tetragonal NdMg₂Si₂ [P4/mmm] / r2SCAN (remark: 4f moments left out) / magnetization M: 0.00 μB/atom
tetragonal LuOs₂Si₂ [I4/mmm] / PBE / magnetization M: 0.00 μB/atom
orthorhombic BiFeO₃ [Pna2₁] / r2SCAN / magnetization M: 0.00 μB/atom [experiment: BiFeO3 (perovskite): saturation moment per atom 0.01 μB (in a saturating field, 5 K, weak ferromagnetism of canted antiferromagnet, epitaxial film, SQUID magnetometry)]
CdCl2-type MnCl₂ / r2SCAN / magnetization M: 0.00 μB/atom
tetragonal ZrPtH [P4/nmm] / r2SCAN / magnetization M: 0.00 μB/atom
monoclinic AuIn₂ [P2₁/m] / r2SCAN / magnetization M: 0.00 μB/atom
triclinic Be₇B₂₆ [P1] / r2SCANh / magnetization M: 0.00 μB/atom
monoclinic LiAgO₂ [P2₁/m] / r2SCAN+rVV10 / magnetization M: 0.00 μB/atom
monoclinic RuReO₄ [Pc] / PBEsol / magnetization M: 0.00 μB/atom
monoclinic Sr₂(HSO₄)₂(SO₄) [C2/c] / r2SCAN+rVV10 / magnetization M: 0.00 μB/atom
CsAgF5 [P4/nmm] / r2SCAN+rVV10 / magnetization M: 0.00 μB/atom
tetragonal K₂PdI₆ [I4/m] / r2SCAN+rVV10 / magnetization M: 0.00 μB/atom
tetragonal LiPb₂TcO₅ [I4mm] / vdW-DF-cx / magnetization M: 0.00 μB/atom
orthorhombic CsAu₂As [Imma] / r2SCAN / magnetization M: 0.00 μB/atom
HP-clinoenstatite MgSiO₃ / HSE06 / magnetization M: 0.00 μB/atom
trigonal CsSrVO₄ [P3] / PBE / magnetization M: 0.00 μB/atom